Computed values

## a-HfO2 with F coverage of 6.7 nm⁻², surface Hf atom (bonded to 4 O and 2 F, and to Cl of the adsorbate; 3.2 Å below the adsorbate-free surface's top heavy atom) beside intact adsorbed HfCl4, surface coverage 0.84 nm⁻²
r2SCAN ΔSCF on r2SCAN+rVV10 geometries results
remark: its lab check passed, but had no case like this; one small patch, and a learned potential made the glass; the surface is metastable, as it has a lower form; a bond of the surface opens; less sure for a transition metal in a compound
core-level Hf 4f7/2 binding-energy shift (relative to the substrate's own line): 0.82 eV
initial-state part of the Hf 4f7/2 shift (relative to the substrate's own line): 0.73 eV
final-state (screening) part of the Hf 4f7/2 shift (relative to the substrate's own line): 0.09 eV